Calculated properties

When the ligand transfer F* + AlCl(CH3)2 → Cl* + AlF(CH3)2, which hands Cl to a top Hf atom (originally bonded to 5 F and 3 O; already with 1 Cl in place of as many F) on fluorinated monoclinic HfO2(-111), with 18.3 F per nm² (1.31 nm² cell) is calculated with r2SCAN+rVV10 (remark: the ligand ends on another atom; the starting surface has a lower form; the surface is metastable, as it has a lower form), the Cl-Hf distance in the product between the atoms that were meant to bond is 4.20 Å.